| crystal | case | theory | remark | result |
|---|---|---|---|---|
| removal of AsH3 from gaseous NbCl5(AsH3) to leave NbCl5 | - | PBE0-D3(BJ)//ωB97X-D3(BJ) | not checked against measurements | bond dissociation energy at 0 K 0.47 eV |
| α-cristobalite SiO2(101) with 4.9 F per nm² | intact adsorbed pyridine, coverage 0.61 per nm² | r2SCAN on r2SCAN+rVV10 geometries | - | shift of the vacuum level by the adsorbate (relative to the adsorbate-free surface) -1.09 eV |
| amorphous Ga2O3 | O atom (neighbours Ga at 1.80 Å (which has 4 O), Ga at 1.85 Å (4 O); 2.67 Å from the defect) at an O vacancy (charge +1; the missing O was bonded to 3 Ga; nearest metals Ga at 1.5 Å, Ga at 1.8 Å, Ga at 2.3 Å, Ga at 3.2 Å and Ga at 3.3 Å) | LAK on r2SCAN geometries | a learned potential made the glass; this form is never the stable one in HSE06 | net s spin on the atom (in its PAW sphere) 0.005 electrons; net p spin on the atom (in its PAW sphere) 0.113 electrons |
| rock-salt magnesium oxide | oxygen self-interstitial (O_i), charge 0, atom: O with 6 Mg at 2.05 to 2.17 Å and 1 O at 2.53 Å, 3.7 Å from the defect | DFT-r2SCAN | - | Bader charge of O (ground state) -1.66 e; change in the Bader charge of O (from the perfect crystal) 0.01 e |
| SeH + I⁻ channel of DEA to gaseous SeHI | - | r2SCAN-D4//ωB97X-D3(BJ) | not checked against measurements | thermochemical threshold energy at 0 K -1.26 eV |
| gas-phase reaction GeCl3I → GeCl2I + Cl | - | ωB97M-V//PBE0-D3(BJ) | - | bond dissociation enthalpy at 298 K 356.0 kJ/mol; Gibbs energy of reaction at 298 K and 1 bar 311 kJ/mol; Gibbs energy of reaction at 500 K and 1 bar 280 kJ/mol; Gibbs energy of reaction at 700 K and 1 bar 250 kJ/mol |
| c-indium oxide | oxygen–oxygen complex (O_i–O_i), in the q = 0 charge state | DFT-r2SCAN | such values missed their lab check, which had only other elements | initial-state In 3d binding-energy shift from the perfect crystal (one atom 2.1 Å from the defect's centre, the lower in value of 2 sorts there) -0.11 eV; initial-state In 3d binding-energy shift from the perfect crystal (one atom 2.1 Å from the defect's centre, the higher in value of 2 sorts there) 0.02 eV; initial-state In 3d binding-energy shift from the perfect crystal (one atom 2.9 Å from the defect's centre, the lower in value of 2 sorts there) -0.17 eV; initial-state In 3d binding-energy shift from the perfect crystal (one atom 2.9 Å from the defect's centre, the higher in value of 2 sorts there) -0.09 eV |
| NH2/NH-terminated amorphous Si3N4 (4.3 NH2/nm², 4.3 NH/nm²) | full inhibitor layer of CF3C2H4SH (bound by CF3C2H4SH + NH2* → C3H4SF3* + NH3), surface cell area 1.16 nm², 3.4 molecules nm⁻² | rev-vdW-DF2//r2SCAN+rVV10 | r2SCAN+rVV10 missed its lab check on layers' densities and losses; one patch of a glass that a learned potential made; the slab has a lower form; this layer may not form | mean reaction energy per molecule -0.28 eV; reaction energy of putting back the most weakly held molecule -0.16 eV |